First-principles data

BiCuBaS3 in P2_1/m, monoclinic, under uniaxial strain of +1.5% in the [010] direction / r²SCAN / distance from S to its farthest first-shell neighbor: 3.211 Å / average transverse strain: -0.433 %